First-principles data

At the r²SCAN+rVV10//rev-vdW-DF2 level, the bond scission of adsorbed CH2CH(CH2)O that gives CH2CHCH2* and O* on rhodium (100) (remark: the same calculation in rev-vdW-DF2 missed its lab check) shows an Ea from the adsorbed reactant of 0.70 eV.

At the PBE0-D3(BJ) on r²SCAN+rVV10 geometries level, the reaction Si-O + H2S → Si-SH + H-O of one molecule with one Si-O bond in OH-containing amorphous SiO2 (OH/Si molar ratio 1/6, cell composition Si36O75H6) (attack on the Si of an SiO4 unit at one 1.61 Å bond chosen for a low saddle point, leaving O shared by 2 Si with a bridging angle of 140°) (remark: barely checked against measurements; the glass is a bond-switching model; probably about 0.2 eV too low, to judge by coupled cluster on molecules; the highest of 2 saddles) shows a ΔE‡ (relative to the separated gas molecule and glass) of 1.00 eV and an activation barrier ΔE‡ referenced to the molecule's most stable precursor state at the bond of 1.53 eV.

According to ωB97M-V//ωB97X-D3(BJ), the gas-phase ion-pair formation e⁻ + SeCl(OSiMe3) → SeCl⁻ + OSiMe3⁺ (rearranged) + e⁻ (remark: not checked against measurements) has a thermochemical threshold Eth(0 K) of 6.37 eV.

According to PBEsol ΔSCF on r²SCAN+rVV10 geometries, a surface Ti atom (bonded to 8 Si, and to Cl and W of the adsorbate; level with the adsorbate-free surface's top heavy atom; one of 2 alike) beside reacted WCl5 (split into Cl4W (on Si and Ti) and Cl (on Ti)) on clean (001)-oriented C54 TiSi2 surface (coverage 0.64 × 10¹⁴ cm⁻²) (remark: its lab check passed, but had no case like this; the thin slab distorts; the surface is metastable, as it has a lower form; its calibration, in a metal, may not carry over; other products may be lower) has a binding energy of the Ti 2p3/2 photoemission line (zero at the Fermi level, calibrated using one measured line) of 454.00 eV.